Simulation summary

Calculations on In on Mo's site in MoSi2 (I4/mmm) with r2SCAN meta-GGA (remark: not checked against measurements; may not be converged with the cell's size) yield a dissolution energy of In with elemental bulk In and Mo as reference states of 5.64 eV.
With rev-vdW-DF2 on r2SCAN+rVV10 geometries, we obtain for one Ar atom in amorphous TiSi2O6 (at one cell's lowest site, centred 3.07 Å from the nearest atom of the undisturbed glass, closest contact Ar to O 3.14 Å) (remark: not checked against measurements; a learned potential made the glass) a solution energy E_sol (gas-phase reference, negative = bound) of -0.22 eV.
With r2SCAN meta-GGA, we obtain for the point defect Zr_V in V2N (P-31m) (chemical potentials bounded by the elemental phases or spontaneous vacancy formation, competing compounds not considered) (remark: not checked against measurements) a defect formation energy of dissolved Zr, V-rich chemical potentials, bulk Zr reference of 0.62 eV and a defect formation energy of dissolved Zr, N-rich chemical potentials, bulk Zr reference of -1.03 eV.
Calculations on the point defect Fe_Nb in NbB2 (P6/mmm) with PBEsol on r2SCAN geometries (remark: not checked against measurements) yield a dissolution energy of Fe with elemental bulk Fe and Nb as reference states of 2.25 eV.
With DD-PBE0 on r2SCAN geometries, we obtain for an extra Nb atom in hydrogenated amorphous silicon carbonitride (SiCN:H) with 39% H (charge +3, Fermi level at mid-gap, mean over cells' lowest sites) (remark: not checked against measurements; the glass is a bond-switching model; the glass settled further in some cells) an E_sol vs. isolated Nb atom of -0.16 eV.
With optB86b-vdW on r2SCAN geometries, we obtain for the point defect Pd_i in Ni2Si (Pnma) (remark: not checked against measurements; it pushes an atom of Ni off its site) a dissolution energy of Pd, referenced to bulk Pd of 2.88 eV.
Calculations on amorphous Al3O3N with one added W atom (in charge state +4, EF = (E_VBM + E_CBM)/2, averaged over the most favourable site per cell) with DD-PBE0 on r2SCAN geometries (remark: not checked against measurements; a learned potential made the glass) yield an E_sol vs. isolated W atom of -4.09 eV.
Calculations on the point defect Mn_i in ZrC (Fm-3m) with r2SCAN meta-GGA (remark: not checked against measurements) yield a dissolution energy of Mn, referenced to bulk Mn of 5.63 eV.